When CuPd2In2 (P-3m1) is calculated with DFT-PBEsol, the atomic volume is 17.8 Å³ per atom.

We ran r²SCAN+rVV10 on MnSe (P-3m1) (+1% biaxial strain in the (0001) plane) and found that its lattice strain perpendicular to the (0001) planes is -0.639 %.

When TiCo2Al2 (R3m) (-3% uniaxial strain along [0001], other dimensions held) is calculated with DFT-PBEsol, the avg. NN distance rNN is 2.422 Å, the minimum distance from Co to its nearest neighbors is 2.418 Å and the largest Co–ligand distance in the first coordination shell is 2.740 Å.

When ordered Sn0.5Si0.5O2 (P321) is calculated with DFT-PBEsol, the effective mass of electrons is 0.64 m₀.

When Mo3ReS8 (P-6m2) is calculated with TPSS, the computed band-gap energy is 0.00 eV.

We ran HSE12s on Zr5C4O (R-3m) and found that its atomic volume is 12.7 Å³ per atom.

We ran SCAN+rVV10 on CsRb2RhO4 (I-4m2) and found that its net spin moment is 0.25 μB/atom.

We ran r²SCANh on CaSiOSe2 (P212121) and found that its computed band-gap energy is 4.42 eV.